V2SbTe (No. 187) by HSE06 (remark: not the ground state) -> computed band gap 0.0 eV
chromium tungsten nitride CrWN2 (No. 194) by PBE (remark: doubtful) -> density 11.74 g/cm³, mean distance to the nearest neighbour 2.108 Å, lattice constant a 2.829 Å, lattice constant c 10.78 Å, mean distance from the W site to its 6 nearest neighbours 2.134 Å
alpha-Ga2O3 (R-3c), +3% shear strain between [0001] and [1-100] by HSE06@PBE -> computed band gap 4.4 eV; vs expt.: unstrained Ga2O3 (α, corundum, R-3c): band gap = 5.1 eV
ordered Zr0.5Ti0.5O2 (No. 119) by CHGNet 0.3.0 (machine-learned potential) -> volume 13 Å³/atom
Sc2Hf3C4P (No. 160) by PBEsol -> formation energy -0.9 eV/atom
ordered Ca0.5Sr0.5TiO3 (No. 123) by PBE -> mean electron effective mass 0.54 m_e
Ta2W3Ge2Si8 (No. 42) by optB88-vdW -> density of states within about 0.4 eV of the Fermi level 0.258 states/eV per atom
ordered Sn0.5Ge0.5S (No. 36) by rev-vdW-DF2 -> density 4.565 g/cm³, mean distance to the nearest neighbour 2.485 Å, lattice constant a 5.657 Å, lattice constant b 5.750 Å, lattice constant c 11.43 Å, mean distance from the S site to its first shell of neighbours 2.513 Å
Zr2FeSe2S2 (No. 8) by LDA -> largest spin moment on one atom 2.408 μB
ordered MoS0.25Se1.75 (No. 156), biaxially strained by -0.5% in the (0001) plane by LDA -> hole mass (harmonic mean over directions) 1.064 m_e
antifluorite Mg2Ge by PBE -> computed band gap 0.2 eV; vs expt.: band gap = 0.57 eV
Al4PAsSb2 (I-4) by LDA (remark: doubtful) -> mean electronic relative permittivity 10.67, long-wavelength refractive index (mean over directions) 3.267